First-principles data

N on O's site in amorphous InGaZnO4 (cooled at 270 K/ps), at an O site originally bonded to Ga at 1.82 Å, In at 2.13 Å, In at 2.18 Å
functional: DFT-HSE06
remark: a learned potential made the glass; not checked against measurements, and a related check on crystals missed; a single hole may be bound too weakly; one site in one model
transition level below conduction band (+1/0): 0.97 eV
transition level below conduction band (0/-1): 0.44 eV
transition level above valence band (+1/0): 1.35 eV
transition level above valence band (0/-1): 1.89 eV